polar orthorhombic (Pca21) ZrO2 with uncompensated vacancies on 3.12% of the O sites, (001) film at -2% biaxial strain, Zr32O62 cell; r2SCAN+rVV10; density: 6.171 g/cm³; effective polar phonon frequency: 329 cm-1
gas-phase ion-pair formation e⁻ + SiMe3(OAc) → SiMe3⁺ + OAc⁻ + e⁻; PBE0-D3(BJ)//ωB97X-D3(BJ) (remark: not checked against measurements); thermochemical threshold energy at 0 K: 8.18 eV
Cu(111) bearing 1.1 terrace Cl per nm², etch step *CuCl + *Cl → CuCl2(g) (the Cu is an adatom, and takes Cl from the terrace), 0.88 nm² surface cell; transition-state theory on r2SCAN+rVV10 (remark: not checked against measurements; a higher saddle may lie on the way; the products lie above the transition state; the saddle may be that of another motion); log10 of the rate constant of crossing the barrier in s⁻¹ (25 °C): 9.4; log10 of the rate constant of crossing the barrier in s⁻¹ (250 °C): 10.7; log10 of the rate constant of crossing the barrier in s⁻¹ (600 °C): 11.5
atomic Cl adsorbed on bare WC(0001), ending in W, surface concentration 1.14E14 cm-2; rev-vdW-DF2 (remark: the same calculation in r2SCAN+rVV10 missed its lab check); adsorption energy (negative if bound): -4.62 eV; adsorption energy (against half a free Cl2 molecule): -3.21 eV